Simulation summary

compound	space group	system	functional	remark	result
CaZn2Bi2	P-3m1	(10-11) surface, film 7.0 angstroms in thickness	HSE	-	ionization potential 4.46 eV
Fe5Pt4Pd	P4/mmm	(110) surface, film 5.7 angstroms in thickness	r²SCAN	-	surface energy 2.22 J/m²
A-La2O3	-	Ge_O defect (6-fold site), on 1 of 18 sublattice sites	GGA-PBEsol	-	substitution energy 8.09 eV
KICl2	R-3m	Se_I defect, on 1 of 7 sublattice sites	HSE	doubtful: it includes the strain energy of another functional's geometry	substitution energy 1.66 eV
Pt3Ge2Si2	P-1	In substituting for Ge, 1 in 10	HSE	-	density of states within about 0.4 eV of the Fermi level 0.245 states/eV per atom
MnPt2Cu6	C2/m	-	SevenNet-0 (machine-learned potential)	not the ground state; without LO-TO splitting	top optical phonon 210 cm⁻¹
Ru3CoNiAl5	P4mm	-	MACE-MPA-0 (machine-learned potential)	-	energy of formation -0.66 eV per atom
K2MgH4	I4/mmm	(001) surface, film 20.1 angstroms in thickness	SevenNet-0 (machine-learned potential)	-	surface energy 0.11 J/m²
PrRu2Ge2	I4/mmm	V_Ru⁰ defect, 25-atom host supercell	EV93	-	density of states within about 0.4 eV of the Fermi level 1.191 states/eV per atom; spin polarisation near the Fermi level 52.78 %; net spin moment of the cell 11.27 μB; largest spin moment on one atom 2.015 μB
TiRu2Si	-	thin film exposing the (110) face, approx. thickness 15 Å, Ge instead of the outermost Si	WC	-	density of states within about 0.2 eV of the Fermi level 0.313 states/eV per atom
VPtGa	I4mm	-	r2SCAN+SOC	-	volume 14.1 Å³ per atom
MgCdZn2O4	Cmmm	N_O defect (next to 2 Cd, 2 Mg and 2 Zn), on 1 of 16 sublattice sites	r²SCAN	-	substitution energy 5.14 eV
Sr3Ir4Ga4	I-42m	Sn_Ga defect, on 1 of 12 sublattice sites	optB88-vdW	-	density of states within about 0.4 eV of the Fermi level 0.554 states/eV per atom
IrNiPd4	Amm2	-	GGA-PBEsol	-	density of states within about 0.4 eV of the Fermi level 1.673 states/eV per atom; spin polarisation near the Fermi level -26.06 %; largest spin moment on one atom 0.882 μB; energy of mixing from IrNi5 and IrPd5 in the Amm2 structure 33.24 meV/atom
Li2TlI3	P-4m2	-	HSE	-	bulk modulus 16 GPa
Y3Co2Sn3	P-1	Pb_Sn defect (3-fold site), on 1 of 12 sublattice sites	v2-sregTM	-	density of states within about 0.4 eV of the Fermi level 0.671 states/eV per atom
Co21Ga2B6	Fm-3m	-	r²SCAN	-	energy of formation -0.13 eV per atom
La3Al2Sn2	Immm	(100) surface, film 4.4 angstroms in thickness	MACE-MPA-0 (machine-learned potential)	-	surface energy 0.84 J/m²
CdI3	C2	Ar_i⁰ defect, 32-atom supercell, Cd-rich conditions	GGA-PBEsol	-	defect formation energy 0.45 eV
PdAuBi4	P2_1/c	-	MACE-MPA-0 (machine-learned potential)	-	volume 27.7 Å³ per atom
Cu2MnGaSe4	I-42m	neutral Ga-on-Mn antisite, 32-atom cell, from the pure elements	r²SCAN	-	defect formation energy 0.09 eV
Ca5Ge3	I4/mcm	V_Ca⁰ defect (4-fold site), 32-atom supercell, Ge-rich conditions	HSE	doubtful: it includes the strain energy of another functional's geometry	defect formation energy 1.37 eV
Hg2NBr	P6_3/mmc	Se_Br defect (6-fold site), on 1 of 8 sublattice sites	GGA-PBEsol	-	calculated gap between filled and empty levels 0.000 eV
VHf2TaC4	R-3m	Nb substituting for Hf, 1 in 8	r²SCAN	-	substitution energy 0.91 eV